When monoclinic silver nickel oxide(001) (C2/c) (d_slab = 5.0 Å) is calculated with DFT-LDA, the EA is 5.3 eV.
When the (11-20) surface of CsPbBiCl6 (P312) (7.3 Å film) is calculated with DFT (PBEsol), the EA is 3.3 eV.
We ran MS0 on rhombohedral SrPbSe2(11-20) (R-3m) (d_slab = 4.4 Å) and found that its EA is 2.2 eV.
We ran r2SCAN meta-GGA on tetragonal AgZn2GaS4(100) (I-42m) (d_slab = 13.7 Å) and found that its EA is 4.6 eV.